{"compound": "Y₃CoNi₂", "space_group": "P4/mmm, #123", "method": "BEEF-vdW", "electronic density of states near the Fermi level (within about 0.2 eV) [states/eV per atom]": 0.619, "spin polarisation of the electronic states near the Fermi level [%]": 3.30, "largest local magnetic moment (spin contribution) [μB]": 0.871}
{"compound": "Sc2InY3N6", "space_group": "P-3m1", "method": "r²SCAN", "heat of formation [eV atom⁻¹]": -1.71}